Relaxed structures from a DFT study of these cases:
- an O vacancy with added 2 H near the interface of SiO2 on the polar faces of Al0.25Ga0.75N
- an O vacancy near the interface of SiO2 on the polar faces of Al0.25Ga0.75N

They can include metastable forms and reference structures, such as a clean host or a free molecule. Learned potentials proposed many of the starting structures, and made any amorphous part.

A periodic cell (Al20Ga59H8N75O72Si33, charge +2), relaxed in r2SCAN:
267
Lattice="11.4786 0 0 -0.4415 11.4701 0 0.8757 -0.6175 24.9292" pbc="T T T"
N 8.495 7.164 0.499
N 2.299 8.828 0.451
N 4.626 11.055 0.59
N 9.407 4.146 0.696
N 3.297 5.707 0.732
N 0.163 6.436 0.719
N 5.423 7.924 0.694
N 6.244 4.883 0.756
N 1.883 0.407 0.87
N 10.377 1.123 0.939
N 7.23 1.895 0.875
N 1.037 3.385 0.86
N 10.758 9.555 0.853
N 7.788 10.316 0.851
N 4.138 2.688 0.961
Ga 10.295 7.704 1.233
Ga 4.096 9.293 1.212
Ga 6.796 0.076 1.348
Ga 3.748 0.839 1.306
Ga 11.157 4.689 1.346
Ga 8.034 5.394 1.256
Ga 1.924 7.024 1.269
Ga 7.222 8.507 1.307
Al 1.056 10.058 1.282
Ga 9.018 2.382 1.41
Ga 2.789 3.965 1.432
Al 5.023 6.165 1.379
Al 9.489 10.847 1.441
Al 0.598 1.647 1.461
Ga 5.915 3.16 1.504
N 10.283 7.718 3.223
N 4.114 9.223 3.227
N 1.109 9.981 3.208
N 6.784 0.084 3.309
N 3.733 0.85 3.291
N 0.634 1.64 3.332
N 11.177 4.685 3.301
N 8.044 5.443 3.255
N 5.016 6.213 3.286
N 1.98 7.01 3.266
N 7.169 8.48 3.265
N 9.453 10.792 3.321
N 8.984 2.4 3.362
N 5.92 3.2 3.424
N 2.815 3.991 3.373
Ga 1.958 0.325 3.872
Ga 10.333 1.12 3.931
Ga 4.131 2.647 3.939
Ga 1.038 3.431 3.949
Ga 9.399 4.205 3.926
Al 6.329 4.971 3.92
Al 3.271 5.746 3.902
Ga 0.173 6.478 3.869
Ga 8.523 7.217 3.888
Al 5.432 7.985 3.857
Al 2.391 8.758 3.877
Ga 10.791 9.499 3.858
Ga 7.67 10.27 3.911
Ga 4.582 11.017 3.909
Ga 7.221 1.868 3.967
N 1.949 0.341 5.833
N 6.34 4.971 5.83
N 3.245 5.757 5.815
N 5.427 8.026 5.779
N 2.416 8.739 5.818
N 10.786 9.515 5.82
N 10.331 1.113 5.882
N 7.21 1.838 5.917
N 4.13 2.646 5.893
N 1.005 3.442 5.896
N 9.452 4.209 5.89
N 0.198 6.45 5.862
N 8.535 7.24 5.858
N 7.637 10.309 5.886
N 4.613 11.009 5.891
Ga 2.8 3.959 6.435
Al 11.191 4.698 6.448
Al 1.94 6.983 6.411
Ga 10.316 7.743 6.441
Al 4.156 9.256 6.437
Ga 1.07 10.03 6.441
Ga 9.444 10.781 6.443
Al 6.778 0.088 6.477
Ga 3.713 0.838 6.465
Ga 0.629 1.619 6.468
Ga 8.995 2.396 6.46
Ga 5.913 3.181 6.478
Ga 8.094 5.459 6.514
Ga 5.023 6.249 6.483
Ga 7.187 8.505 6.479
N 1.948 6.961 8.332
N 6.777 0.114 8.391
N 3.687 0.883 8.44
N 0.664 1.579 8.444
N 9 2.381 8.408
N 2.836 3.921 8.384
N 11.187 4.673 8.353
N 10.292 7.777 8.405
N 4.199 9.231 8.363
N 1.084 10.095 8.427
N 9.456 10.774 8.404
N 5.887 3.22 8.453
N 8.056 5.437 8.5
N 5.078 6.248 8.498
N 7.148 8.48 8.462
Al 4.135 2.672 8.924
Ga 0.135 6.475 8.915
Ga 2.405 8.765 8.895
Al 1.978 0.363 9.03
Ga 10.327 1.101 8.979
Ga 7.227 1.909 9.028
Ga 1.06 3.409 8.99
Ga 9.433 4.155 9.027
Ga 3.298 5.683 9.011
Ga 7.668 10.28 8.978
Ga 4.575 11.04 9.007
Al 6.322 4.947 9.108
Ga 8.533 7.252 9.073
Al 5.438 8.007 9.136
Ga 10.799 9.538 9.053
N 4.105 2.725 10.771
N 2.392 8.692 10.843
N 10.338 1.113 10.939
N 0.177 6.505 10.854
N 7.7 10.287 10.907
N 1.998 0.393 11.024
N 7.291 1.914 11.014
N 1.018 3.348 10.95
N 9.45 4.093 11.003
N 3.227 5.719 11.021
N 8.558 7.245 11.04
N 4.544 11.021 11.011
N 6.32 4.928 11.095
Al 1.908 6.961 11.144
N 10.85 9.577 11.08
N 5.362 8.079 11.153
Al 0.602 1.595 11.445
Ga 6.796 0.1 11.502
Ga 3.827 0.997 11.491
Ga 11.239 4.706 11.467
Ga 8.148 5.422 11.52
Ga 9.432 10.796 11.504
Al 9.044 2.341 11.621
Ga 5.83 3.074 11.572
Ga 2.783 3.898 11.635
Ga 1.208 10.03 11.556
Ga 10.36 7.75 11.721
Ga 7.227 8.544 11.671
Al 3.963 9.338 11.659
Ga 4.981 6.225 11.799
O 5.072 1.986 13.038
O 2.673 9.764 13.11
O 11.704 1.258 13.219
H 2.76 3.727 13.155
O 11.345 5.186 13.228
H 10.518 7.832 13.244
O 6.932 -0.061 13.281
O 8.644 5.316 13.411
O 7.587 8.924 13.442
O 5.031 6.019 13.635
O 9.505 -0.332 13.671
Si 9.996 1.302 13.826
H 0.838 1.425 13.953
Si 7.495 10.416 14.025
H 7.944 5.54 14.068
Si 10.153 5.316 14.242
Si 5.193 2.252 14.649
O 3.268 7.678 14.571
Si 3.001 9.265 14.679
O 6.385 3.399 14.786
Si 4.128 6.343 14.942
O 4.402 10.016 14.915
O 3.713 2.69 15.154
O 10.128 4.04 15.196
O 2.977 5.206 15.187
O 10.048 6.611 15.195
O 10.479 1.545 15.369
O 6.932 10.476 15.547
O 5.611 0.999 15.561
O 1.118 3.171 15.593
Si 2.661 3.738 15.799
O 7.725 5.585 15.798
O 1.876 9.525 15.811
Si 5.377 10.895 15.866
Si 11.025 2.967 15.998
Si 7.077 4.055 16.109
O 5.014 6.568 16.32
Si 8.895 6.694 16.331
O 8.591 8.275 16.558
O 10.902 9.637 16.635
O 8.136 3.035 16.758
O 5.883 4.272 17.161
Si 0.953 9.374 17.168
O 2.872 3.804 17.368
Si 9.463 9.408 17.372
O 4.901 10.543 17.353
O 10.609 3.066 17.556
O 8.608 10.762 17.633
Si 5.53 5.774 17.677
O 9.413 6.122 17.736
O 1.049 7.909 17.898
Si 9.059 2.968 18.113
O 1.415 10.522 18.23
O 6.89 6.27 18.463
O 4.322 5.64 18.715
Si 3.07 4.598 18.751
O 8.892 1.586 18.886
O 9.866 8.911 18.858
Si 4.924 10.998 18.914
Si 8.463 0.037 18.98
O 1.77 5.523 18.987
Si 8.388 5.772 18.957
O 4.467 0.87 19.092
O 8.555 4.159 19.098
O 6.889 -0.052 19.164
Si 1.352 7.06 19.283
Si 1.678 -0.385 19.765
O 3.385 3.409 19.774
O 4.45 9.706 19.786
O 2.089 1.166 19.958
O 2.588 7.804 20
Si 3.578 1.833 20.074
Si 9.945 9.839 20.206
O 11.18 10.865 20.182
O 8.87 6.518 20.287
O 11.539 6.893 20.262
O 8.644 10.777 20.28
Si 3.265 9.089 20.719
O 2.145 10.254 20.805
Si 10.165 7.125 21.074
O 10.027 8.716 21.34
O 4.35 1.884 21.483
O 5.785 -0.267 22.078
O 3.641 8.635 22.233
Si 5.253 1.153 22.59
O 10.088 6.439 22.562
O 5.351 4.167 23.244
O 1.55 7.305 23.248
O 6.146 8.628 23.16
O 11.483 4.272 23.29
O 6.457 1.924 23.363
O 10.2 1.905 23.391
O 8.786 4.101 23.395
O 2.756 4.689 23.352
O 7.394 6.241 23.403
O 1.552 0.87 23.499
O 4.679 6.596 23.547
Ga 6.024 10.368 23.519
O 8.211 -0.574 23.57
O 8.737 8.313 23.583
Si 2.702 8.367 23.552
O 10.346 10.336 23.623
O 4.134 0.658 23.733
Ga 7.024 3.704 23.731
Ga 1.196 5.562 23.689
Si 8.951 6.725 23.689
O 2.021 9.857 23.67
Si 10.214 3.451 23.804
Si 6.149 7.228 23.842
Ga 11.286 0.582 23.883
Si 4.207 5.062 23.856
Si 2.725 -0.06 24.035
Si 8.872 9.845 24.005
H 8.071 1.252 24.778
H 1.942 2.758 24.763
H 11.576 9.032 24.76
H 5.104 2.116 24.876

A periodic cell (Al20Ga59H8N75O72Si33, charge +2), relaxed in r2SCAN:
267
Lattice="11.4786 0 0 -0.4415 11.4701 0 0.8757 -0.6175 24.9292" pbc="T T T"
N 2.282 8.815 0.444
N 8.476 7.155 0.497
N 4.605 11.04 0.578
N 9.388 4.135 0.683
N 6.228 4.871 0.747
N 3.281 5.694 0.715
N 0.145 6.422 0.699
N 5.406 7.91 0.68
N 1.019 3.371 0.846
N 10.737 9.537 0.842
N 7.762 10.301 0.843
N 1.861 0.392 0.865
N 10.358 1.114 0.933
N 7.208 1.881 0.868
N 4.118 2.673 0.955
Ga 8.016 5.382 1.247
Ga 10.277 7.686 1.222
Ga 4.078 9.277 1.201
Ga 6.772 0.061 1.338
Ga 3.727 0.824 1.295
Ga 11.14 4.675 1.328
Ga 1.906 7.006 1.254
Ga 7.201 8.492 1.299
Al 1.034 10.042 1.268
Ga 8.996 2.371 1.398
Ga 2.771 3.952 1.417
Al 5.005 6.15 1.367
Al 9.468 10.832 1.421
Al 0.578 1.635 1.453
Ga 5.895 3.147 1.495
N 8.02 5.421 3.244
N 10.26 7.691 3.21
N 4.093 9.2 3.217
N 1.086 9.957 3.194
N 6.758 0.063 3.3
N 3.712 0.828 3.282
N 0.613 1.621 3.323
N 11.156 4.664 3.283
N 4.993 6.19 3.276
N 1.958 6.983 3.252
N 7.146 8.457 3.255
N 9.428 10.769 3.302
N 8.957 2.382 3.35
N 5.894 3.18 3.415
N 2.794 3.97 3.359
Al 5.41 7.96 3.845
Ga 10.765 9.473 3.837
Ga 1.935 0.301 3.857
Ga 10.308 1.099 3.907
Ga 4.106 2.627 3.929
Ga 1.018 3.414 3.935
Ga 9.378 4.186 3.911
Al 6.306 4.949 3.911
Al 3.249 5.72 3.895
Ga 0.151 6.454 3.858
Ga 8.5 7.193 3.877
Al 2.367 8.73 3.86
Ga 7.646 10.247 3.894
Ga 4.558 10.994 3.899
Ga 7.194 1.847 3.954
N 1.924 0.309 5.819
N 6.315 4.94 5.822
N 3.221 5.721 5.811
N 8.508 7.209 5.846
N 5.402 7.991 5.767
N 2.389 8.7 5.798
N 10.756 9.478 5.795
N 10.301 1.085 5.855
N 7.178 1.811 5.906
N 4.102 2.618 5.886
N 0.984 3.42 5.88
N 9.43 4.187 5.872
N 0.172 6.418 5.852
N 7.608 10.277 5.869
N 4.584 10.978 5.889
Ga 0.598 1.597 6.436
Ga 8.969 2.374 6.431
Ga 2.773 3.925 6.443
Al 11.168 4.665 6.443
Al 1.914 6.946 6.403
Ga 10.288 7.709 6.428
Al 4.125 9.215 6.415
Ga 1.04 9.99 6.409
Ga 9.419 10.75 6.411
Al 6.756 0.059 6.46
Ga 3.684 0.814 6.452
Ga 5.883 3.154 6.472
Ga 8.07 5.428 6.507
Ga 4.998 6.214 6.478
Ga 7.16 8.471 6.463
N 11.165 4.628 8.349
N 1.92 6.915 8.324
N 4.163 9.177 8.339
N 6.757 0.076 8.382
N 3.651 0.848 8.448
N 0.626 1.552 8.393
N 8.97 2.363 8.367
N 2.811 3.874 8.402
N 10.258 7.732 8.393
N 7.118 8.439 8.449
N 1.046 10.04 8.386
N 9.429 10.735 8.364
N 5.854 3.187 8.453
N 8.029 5.4 8.493
N 5.05 6.205 8.493
Ga 10.291 1.073 8.933
Al 4.116 2.64 8.948
Ga 0.103 6.43 8.909
Ga 2.365 8.72 8.88
Ga 7.659 10.231 8.945
Ga 4.546 10.979 8.94
Al 1.907 0.314 8.965
Ga 7.215 1.891 8.999
Ga 1.028 3.356 9.009
Ga 9.409 4.12 9.029
Ga 3.271 5.642 9.014
Ga 10.761 9.496 9.026
Al 6.3 4.912 9.114
Ga 8.5 7.209 9.071
Al 5.407 7.963 9.124
N 10.289 1.084 10.846
N 4.103 2.647 10.833
N 0.141 6.458 10.846
N 2.346 8.647 10.829
N 1.916 0.314 10.921
N 7.689 10.239 10.891
N 7.287 1.872 10.977
N 0.995 3.28 10.973
N 9.423 4.062 11.004
N 3.203 5.672 11.025
N 8.515 7.21 11.046
N 10.8 9.532 11.046
N 4.519 10.953 10.967
N 6.299 4.884 11.102
Al 1.873 6.91 11.132
N 5.328 8.035 11.135
Ga 6.783 0.052 11.308
Ga 3.702 0.871 11.255
Al 0.539 1.51 11.51
Ga 11.216 4.652 11.484
Ga 8.13 5.382 11.546
Ga 1.146 9.985 11.521
Ga 9.429 10.799 11.486
Al 9.058 2.294 11.646
Ga 5.846 3.027 11.602
Ga 2.748 3.846 11.668
Ga 10.327 7.712 11.706
Ga 7.184 8.507 11.657
Al 3.92 9.275 11.651
Ga 4.958 6.182 11.81
O 11.678 1.004 13.141
O 2.713 9.707 13.093
O 6.879 -0.036 13.19
O 5.415 2.059 13.198
H 2.795 3.748 13.187
O 11.327 5.199 13.224
H 10.464 7.834 13.228
O 8.643 5.336 13.447
O 7.407 8.985 13.434
H 6.387 0.79 13.473
O 5.061 6.045 13.651
O 8.993 11.123 13.678
Si 10.197 1.254 13.793
H 7.935 5.543 14.094
Si 7.494 10.446 14.054
Si 10.165 5.336 14.273
O 3.505 7.831 14.698
Si 3.045 9.369 14.702
Si 5.288 2.459 14.772
O 6.445 3.609 14.923
O 4.318 10.332 14.933
Si 4.222 6.408 14.995
O 3.78 2.854 15.151
O 10.157 4.084 15.249
O 2.992 5.347 15.213
O 10.098 6.656 15.204
O 10.538 1.581 15.361
O 6.884 10.602 15.532
O 5.726 1.183 15.666
O 1.169 3.312 15.654
Si 2.696 3.867 15.821
O 1.883 9.554 15.81
O 7.816 5.658 15.913
Si 5.354 11.058 15.939
Si 11.087 2.987 15.994
Si 7.186 4.145 16.256
O 5.126 6.54 16.373
Si 8.986 6.772 16.377
O 8.647 8.355 16.557
O 10.931 9.728 16.677
O 8.222 3.059 16.82
Si 0.984 9.437 17.181
O 3.013 3.913 17.378
O 6.026 4.308 17.357
Si 9.494 9.483 17.405
O 4.928 10.63 17.409
O 10.697 3.065 17.57
O 8.614 10.821 17.67
Si 5.623 5.823 17.779
O 9.516 6.25 17.798
O 1.063 7.971 17.915
Si 9.166 3.005 18.157
O 1.476 10.574 18.244
O 6.98 6.361 18.542
Si 3.142 4.68 18.78
O 4.396 5.724 18.802
O 9.883 8.963 18.886
Si 5.406 -0.397 18.979
Si 8.507 0.1 19.034
O 8.967 1.641 18.965
O 1.83 5.595 18.984
Si 8.485 5.846 18.999
O 4.501 0.939 19.142
O 8.682 4.234 19.11
O 6.929 0.031 19.217
Si 1.39 7.122 19.292
Si 1.716 -0.324 19.772
O 3.412 3.478 19.803
O 4.495 9.763 19.821
O 2.104 1.234 19.955
O 2.618 7.884 20.002
Si 3.588 1.901 20.101
Si 9.987 9.88 20.236
O 11.219 10.91 20.185
O 11.597 6.929 20.293
O 8.682 10.813 20.325
O 8.935 6.569 20.351
Si 3.295 9.154 20.74
O 2.191 10.335 20.825
Si 10.235 7.169 21.121
O 10.106 8.763 21.373
O 4.327 1.926 21.529
O 5.778 -0.248 22.07
O 3.648 8.676 22.254
Si 5.235 1.16 22.605
O 10.142 6.468 22.605
O 6.145 8.621 23.147
O 5.351 4.176 23.222
O 1.561 7.287 23.221
O 11.48 4.245 23.279
O 2.748 4.678 23.334
O 6.436 1.923 23.389
O 10.174 1.894 23.381
O 8.778 4.103 23.378
O 7.395 6.237 23.39
O 1.535 0.861 23.492
O 4.668 6.594 23.532
Si 2.692 8.362 23.549
Ga 6.003 10.36 23.505
O 8.189 -0.579 23.563
O 8.724 8.31 23.566
O 10.326 10.334 23.636
O 4.118 0.628 23.735
Ga 7.016 3.707 23.724
Ga 1.184 5.549 23.669
Si 8.951 6.724 23.687
O 1.98 9.839 23.677
Si 10.2 3.441 23.791
Si 4.197 5.057 23.836
Si 6.142 7.219 23.827
Ga 11.268 0.58 23.878
Si 2.701 -0.076 24.03
Si 8.849 9.839 23.998
H 1.924 2.741 24.749
H 11.557 9.013 24.749
H 8.045 1.238 24.771
H 5.095 2.103 24.871

A periodic cell (Al20Ga59H8N75O72Si33, charge +2), relaxed in r2SCAN:
267
Lattice="11.4786 0 0 -0.4415 11.4701 0 0.8757 -0.6175 24.9292" pbc="T T T"
N 2.288 8.815 0.448
N 8.481 7.154 0.498
N 4.609 11.041 0.581
N 9.393 4.135 0.686
N 3.285 5.694 0.719
N 0.15 6.423 0.702
N 5.41 7.91 0.684
N 6.232 4.871 0.751
N 10.741 9.537 0.845
N 7.767 10.303 0.847
N 1.867 0.392 0.868
N 10.363 1.114 0.937
N 7.213 1.881 0.871
N 1.024 3.371 0.85
N 4.122 2.674 0.959
Ga 8.021 5.382 1.25
Ga 10.281 7.686 1.225
Ga 4.082 9.277 1.204
Ga 6.776 0.062 1.341
Ga 3.732 0.824 1.298
Ga 11.145 4.676 1.332
Ga 1.91 7.006 1.258
Ga 7.206 8.492 1.301
Al 1.039 10.042 1.271
Ga 9.001 2.371 1.401
Ga 2.776 3.953 1.421
Al 5.009 6.151 1.371
Al 9.473 10.832 1.424
Al 0.583 1.634 1.456
Ga 5.9 3.147 1.496
N 8.025 5.421 3.247
N 10.265 7.691 3.213
N 4.096 9.2 3.221
N 1.091 9.956 3.199
N 6.762 0.062 3.303
N 3.716 0.828 3.286
N 0.618 1.62 3.326
N 11.161 4.663 3.287
N 4.996 6.19 3.28
N 1.962 6.982 3.257
N 7.151 8.457 3.257
N 9.433 10.768 3.305
N 8.962 2.381 3.353
N 5.899 3.179 3.417
N 2.798 3.97 3.365
Al 5.414 7.96 3.848
Ga 10.77 9.472 3.84
Ga 1.94 0.3 3.86
Ga 10.312 1.097 3.91
Ga 4.112 2.626 3.932
Ga 1.022 3.412 3.938
Ga 9.383 4.185 3.914
Al 6.31 4.948 3.913
Al 3.253 5.72 3.9
Ga 0.156 6.453 3.863
Ga 8.505 7.193 3.88
Al 2.371 8.729 3.865
Ga 7.65 10.247 3.896
Ga 4.562 10.993 3.903
Ga 7.198 1.847 3.956
N 1.929 0.307 5.823
N 6.319 4.939 5.823
N 3.224 5.721 5.82
N 8.513 7.209 5.848
N 5.405 7.99 5.769
N 2.392 8.698 5.806
N 10.761 9.476 5.8
N 10.306 1.081 5.857
N 7.181 1.81 5.907
N 4.108 2.617 5.889
N 0.988 3.417 5.884
N 9.434 4.185 5.875
N 0.177 6.416 5.858
N 7.612 10.277 5.871
N 4.588 10.977 5.893
Ga 0.602 1.593 6.438
Ga 8.972 2.371 6.43
Ga 2.778 3.922 6.444
Al 11.171 4.664 6.445
Al 1.916 6.945 6.413
Ga 10.293 7.708 6.435
Al 4.13 9.215 6.418
Ga 1.043 9.989 6.414
Ga 9.423 10.747 6.415
Al 6.759 0.058 6.463
Ga 3.689 0.813 6.457
Ga 5.888 3.154 6.477
Ga 8.074 5.427 6.508
Ga 5.005 6.213 6.481
Ga 7.164 8.471 6.464
N 1.917 6.913 8.343
N 4.166 9.178 8.343
N 6.76 0.076 8.385
N 0.63 1.546 8.397
N 8.972 2.356 8.364
N 2.815 3.87 8.404
N 11.17 4.625 8.353
N 10.266 7.729 8.403
N 7.119 8.44 8.447
N 1.048 10.04 8.391
N 9.434 10.729 8.37
N 3.656 0.849 8.453
N 5.858 3.189 8.459
N 8.034 5.4 8.487
N 5.058 6.204 8.495
Ga 10.292 1.068 8.935
Ga 0.099 6.423 8.921
Ga 2.369 8.725 8.884
Ga 7.661 10.229 8.948
Ga 4.55 10.98 8.946
Al 1.913 0.312 8.973
Ga 7.218 1.891 9.003
Al 4.122 2.639 8.953
Ga 1.032 3.349 9
Ga 9.404 4.115 9.021
Ga 3.281 5.638 9.01
Ga 10.767 9.493 9.038
Al 6.313 4.914 9.127
Ga 8.5 7.208 9.075
Al 5.412 7.963 9.126
N 10.292 1.075 10.85
N 4.104 2.653 10.841
N 2.346 8.647 10.832
N 1.925 0.312 10.928
N 0.138 6.435 10.885
N 7.687 10.241 10.893
N 7.289 1.876 10.981
N 0.999 3.272 10.975
N 9.434 4.047 10.982
N 3.208 5.669 11.015
N 8.514 7.225 11.031
N 4.523 10.955 10.973
N 6.315 4.889 11.107
Al 1.881 6.908 11.108
N 5.328 8.037 11.136
N 10.807 9.525 11.065
Ga 6.787 0.056 11.313
Ga 3.71 0.874 11.275
Ga 11.204 4.629 11.431
Al 0.541 1.496 11.506
Ga 1.154 9.984 11.549
Ga 9.427 10.792 11.487
Al 9.062 2.293 11.648
Ga 5.856 3.04 11.613
Ga 2.758 3.85 11.649
Ga 8.149 5.393 11.617
Al 3.922 9.276 11.648
Ga 10.302 7.713 11.718
Ga 7.186 8.505 11.661
Ga 4.97 6.18 11.806
O 11.688 1.017 13.146
O 2.688 9.734 13.087
O 6.892 -0.016 13.193
O 5.378 2.051 13.189
H 2.704 3.794 13.181
H 10.524 7.776 13.237
O 11.467 5.138 13.339
O 8.803 5.407 13.317
O 7.401 8.999 13.433
H 6.378 0.793 13.48
O 4.983 6.025 13.636
O 9 11.12 13.686
Si 10.2 1.247 13.795
H 0.669 4.642 13.832
Si 7.493 10.454 14.061
Si 10.047 5.354 14.276
O 3.468 7.843 14.674
Si 3.03 9.387 14.695
Si 5.285 2.473 14.763
O 6.453 3.606 14.875
O 4.318 10.334 14.913
Si 4.193 6.426 14.987
O 3.777 2.889 15.148
O 10.138 4.043 15.172
O 2.95 5.373 15.241
O 10.17 6.632 15.254
O 10.553 1.562 15.367
O 6.874 10.618 15.534
O 1.138 3.379 15.565
O 5.7 1.192 15.661
Si 2.686 3.879 15.827
O 1.888 9.582 15.818
O 7.851 5.679 15.939
Si 5.34 11.067 15.932
Si 11.064 2.99 15.972
Si 7.201 4.184 16.19
O 5.105 6.573 16.352
Si 9 6.789 16.373
O 8.668 8.38 16.522
O 10.942 9.754 16.677
O 8.214 3.08 16.78
Si 0.988 9.454 17.189
O 6.016 4.327 17.281
O 2.929 3.879 17.392
Si 9.499 9.502 17.389
O 4.901 10.638 17.398
O 10.689 3.101 17.544
O 8.617 10.84 17.648
Si 5.616 5.829 17.742
O 9.515 6.311 17.82
O 1.067 7.985 17.915
Si 9.145 3.031 18.122
O 1.479 10.586 18.257
O 6.954 6.367 18.537
Si 3.12 4.678 18.778
O 4.378 5.709 18.752
O 8.956 1.664 18.927
O 9.877 8.985 18.876
Si 5.398 -0.39 18.968
Si 8.503 0.12 19.007
O 1.819 5.604 18.998
Si 8.466 5.87 18.988
O 4.496 0.947 19.142
O 8.666 4.256 19.079
O 6.925 0.038 19.187
Si 1.381 7.135 19.296
Si 1.715 -0.316 19.786
O 3.413 3.485 19.807
O 4.493 9.772 19.817
O 2.102 1.243 19.969
O 2.612 7.893 20.006
Si 3.588 1.908 20.107
Si 9.974 9.897 20.228
O 11.22 10.912 20.199
O 11.581 6.955 20.289
O 8.68 10.847 20.304
O 8.91 6.572 20.355
Si 3.296 9.162 20.741
O 2.195 10.345 20.837
Si 10.213 7.182 21.113
O 10.068 8.776 21.364
O 4.333 1.931 21.532
O 5.784 -0.244 22.071
O 3.653 8.68 22.254
Si 5.24 1.163 22.607
O 10.138 6.478 22.599
O 5.354 4.178 23.225
O 1.569 7.287 23.223
O 6.146 8.622 23.152
O 11.48 4.252 23.281
O 2.751 4.676 23.339
O 6.44 1.925 23.393
O 10.181 1.896 23.384
O 8.783 4.105 23.383
O 7.396 6.236 23.394
O 1.54 0.861 23.496
O 4.669 6.596 23.537
Ga 6.008 10.362 23.507
O 8.194 -0.578 23.565
O 8.722 8.31 23.575
Si 2.7 8.362 23.551
O 10.33 10.332 23.64
O 4.123 0.628 23.736
Ga 7.02 3.709 23.727
Ga 1.189 5.551 23.671
Si 8.952 6.723 23.688
O 1.986 9.838 23.682
Si 10.205 3.443 23.794
Si 4.2 5.057 23.84
Si 6.144 7.22 23.83
Ga 11.273 0.579 23.88
Si 2.706 -0.077 24.033
Si 8.852 9.839 24.002
H 8.05 1.238 24.774
H 1.93 2.741 24.753
H 11.563 9.013 24.753
H 5.098 2.103 24.875
